First-principles data

Compound  Case  Theory  d$_{min}$(O_molecule–Hf_surface) [angstrom]  d$_{min}$(Ru_molecule–O_surface) [angstrom]  Maximum Ru-O bond elongation upon adsorption [%]  Adsorbate net charge from Bader analysis [e]
hydroxylated monoclinic HfO$_{2}$($\bar{1}$11) surface with 2.3 terminal and 2.3 bridging OH groups per nm²  RuO4 adsorbed, 1.31 nm² supercell  r2SCAN+rVV10  2.14  2.14  7  -0.32